| Crystal | Symmetry | Functional | CBM effective mass [mₑ] |
|---|---|---|---|
| TlCdIBr2 | P21/m | r2SCAN+rVV10 | 0.54 |
| CoHf6Cl15 | Im-3m | r2SCAN meta-GGA | 1.30 |
| Hf2ZrGeO8 | I-42m | r2SCAN meta-GGA | 5.40 |
| KSr2Cr2F11 | I4/mmm | r2SCAN+U | 4.70 |
| LaAsO3 | P21/c | r2SCAN meta-GGA | 1.40 |
| PtC8H12S4 | P-1 | r2SCAN+rVV10 | 2.50 |
| K2HgBr2F2 | I4/mmm | r2SCAN+rVV10 | 0.51 |
| Rb3Ca2H7 | I4/mmm | r2SCAN meta-GGA | 0.84 |